First-principles data

| Compound | Case | Method | Remark | Result |
|---|---|---|---|---|
| an O vacancy in amorphous In-Mg oxide (In:Mg = 5:1) | 20 sampled sites that can trap electrons, Fermi level at the conduction band minimum | r2SCAN meta-GGA | a learned potential made the glass; not checked against measurements | share of sites whose stable charge is +2 100 % |
| oxygen vacancy in amorphous In–Ta–O (In:Ta = 5:1) | electron chemical potential at the CBM, 11 sampled sites that can bind excess electrons | DD-PBE0 | a learned potential made the glass; not checked against measurements; single trapped electrons weren't searched, and may be lower in hybrids | share of sites whose stable charge is +2 55 %; share of sites whose stable charge is 0 45 % |
| oxygen vacancy in 1:2:4 amorphous Al-Sn-Zn oxide (Al:Sn:Zn cation ratio) | electron chemical potential at the CBM, 12 sampled sites that can bind excess electrons | r2SCAN meta-GGA | a learned potential made the glass; not checked against measurements | share of sites whose stable charge is +2 50 %; share of sites whose stable charge is 0 50 % |